Simulation summary

At the r2SCAN+rVV10 level, chlorotrimethylsilane on the clean Ru(10-10) surface (associative (non-dissociative) adsorption at 1.09 nm⁻²) (remark: at best metastable, as a reacted form is lower in r2SCAN+rVV10) shows a d_min(Cl_ads-Ru_surf) of 2.52 Å, a largest change in silicon-chlorine bond length on adsorption of 0.048 Å, a largest change in carbon-hydrogen bond length on adsorption of 0.028 Å and a largest change in silicon-carbon bond length on adsorption of -0.011 Å.